[GGA-PBE] LaPb3 (Pm-3m), on the lattice of LaSn3: frequency of the lowest Γ-point optical mode (negative values denote imaginary frequencies) = 67.95 cm^-1
[PET-MAD-S 1.6 (machine-learned potential)] cubic antiperovskite Sr3SnO, -1% axial strain in the [110] direction: frequency of the lowest Γ-point optical mode (negative values denote imaginary frequencies) = 88.03 cm^-1
[PET-OMat-S (machine-learned potential)] HfMoN2 (P-6m2): frequency of the lowest Γ-point optical mode (negative values denote imaginary frequencies) = 122.9 cm^-1
[GGA-PBEsol] In5GaN4As2 (P31m, #157): frequency of the lowest Γ-point optical mode (negative values denote imaginary frequencies) = 55.40 cm^-1
[GFN1-xTB (tight binding)] SnSi3Ge4 (I-42m), +1.2% shear strain between [001] and [110]: frequency of the lowest Γ-point optical mode (negative values denote imaginary frequencies) = 59.27 cm^-1
[r²SCAN] HfZr2TiO8 (C222, #21), +1.6% axial strain in the [001] direction: frequency of the lowest Γ-point optical mode (negative values denote imaginary frequencies) = 100.2 cm^-1
[GGA-PBE] In2NP (P3m1, #156): frequency of the lowest Γ-point optical mode (negative values denote imaginary frequencies) = 60.77 cm^-1
[GGA-PBEsol] HfZrCN (P4/mmm, #123): frequency of the lowest Γ-point optical mode (negative values denote imaginary frequencies) = 186.9 cm^-1
[GGA-PBEsol] InLiO (P4/mmm, #123), +4.5% isotropic strain within the (110) plane: frequency of the lowest Γ-point optical mode (negative values denote imaginary frequencies) = 32.63 cm^-1
[GGA-PBEsol] L10 NiCu, -0.8% isotropic strain within the (001) plane: frequency of the lowest Γ-point optical mode (negative values denote imaginary frequencies) = 196.8 cm^-1
[MACE-MPA-0 (machine-learned potential)] Ta2WCo9 (R3m, #160): frequency of the lowest Γ-point optical mode (negative values denote imaginary frequencies) = 85.45 cm^-1
[MACE-MPA-0 (machine-learned potential)] LaAl3O6 (P3m1, #156): frequency of the lowest Γ-point optical mode (negative values denote imaginary frequencies) = 37.77 cm^-1